Task: estimate the r²SCAN result for tetragonal Al$_6$TaTi (space group P4/mmm, no. 123).
Answer: formation enthalpy -0.40 eV/atom

Q: What does r2SCAN+rVV10 give for monoclinic C$_{16}$H$_{12}$CdCl$_2$N$_4$O$_2$ (space group C2/c, no. 15)?
A: The formation enthalpy is -0.26 eV/atom.

Task: estimate the r²SCAN result for monoclinic Cu$_{11}$NiY (space group C2/m, no. 12).
Answer: formation enthalpy -0.08 eV/atom

Task: estimate the r2SCAN+rVV10 result for monoclinic TaTeSe (space group P2$_1$/m, no. 11).
Answer: formation enthalpy -0.64 eV/atom

Task: estimate the r²SCAN result for monoclinic Au$_{11}$CuCa (space group C2/m, no. 12).
Answer: formation enthalpy -0.20 eV/atom

Task: estimate the r2SCAN+rVV10 result for monoclinic C$_8$H$_8$I$_2$ (space group P2$_1$/c, no. 14).
Answer: formation enthalpy -0.01 eV/atom

Q: What does r²SCAN give for YCu2PuO2S2 (space group P4mm)?
A: The formation enthalpy is -2.13 eV/atom.

Q: What does r²SCAN give for monoclinic RhBiSe (space group P2$_1$/c, no. 14)?
A: The formation enthalpy is -0.44 eV/atom.

Q: What does r²SCAN give for tetragonal Ga$_3$Pt$_4$Y$_2$Ge (space group P-4m2, no. 115)?
A: The formation enthalpy is -1.02 eV/atom.

Q: What does r²SCAN give for orthorhombic Fe$_2$La$_3$Si$_7$ (space group Cmmm, no. 65)?
A: The formation enthalpy is -0.44 eV/atom.

Task: estimate the r²SCAN result for monoclinic RuMnP (space group P2$_1$/c, no. 14).
Answer: formation enthalpy -0.47 eV/atom

Task: estimate the r²SCAN result for tetragonal Zn$_8$Cu (space group I4/mmm, no. 139).
Answer: formation enthalpy 0.01 eV/atom

Task: estimate the r2SCAN+rVV10 result for triclinic MgP$_4$O$_6$Cl$_{10}$ (space group P-1, no. 2).
Answer: formation enthalpy -1.65 eV/atom

Task: estimate the r²SCAN result for InSi23 (space group Pm-3n).
Answer: formation enthalpy 0.12 eV/atom

Q: What does r2SCAN+U give for trigonal MoCdTlF$_6$ (space group P-31c, no. 163)?
A: The formation enthalpy is -2.48 eV/atom.

Q: What does r²SCAN give for cubic AgIrSc$_2$ (space group Fm-3m, no. 225)?
A: The formation enthalpy is -0.70 eV/atom.

Task: estimate the r²SCAN result for tetragonal AgIrMg$_2$ (space group P4/mmm, no. 123).
Answer: formation enthalpy -0.29 eV/atom

Q: What does r2SCAN+rVV10 give for rhombohedral AuNa$_2$AsI$_6$ (space group R3, no. 146)?
A: The formation enthalpy is -0.61 eV/atom.

Q: What does r²SCAN give for tetragonal Co$_9$Ge$_4$B$_2$ (space group I-42m, no. 121)?
A: The formation enthalpy is -0.11 eV/atom.

Task: estimate the r²SCAN result for tetragonal GaRh$_5$Ca$_2$P$_2$ (space group P4/mbm, no. 127).
Answer: formation enthalpy -0.86 eV/atom

Task: estimate the r2SCAN+rVV10 result for Ba(O2)5 (space group P4/mcc).
Answer: formation enthalpy -0.47 eV/atom

Q: What does r2SCAN+rVV10 give for monoclinic C$_9$H$_9$BrO$_3$ (space group P2$_1$, no. 4)?
A: The formation enthalpy is -0.30 eV/atom.

Q: What does r2SCAN+U give for triclinic MnNa$_4$SbO$_6$ (space group P1, no. 1)?
A: The formation enthalpy is -1.95 eV/atom.

Task: estimate the r²SCAN result for orthorhombic Ga$_2$Sc$_5$Ge$_2$ (space group Cmce, no. 64).
Answer: formation enthalpy -0.78 eV/atom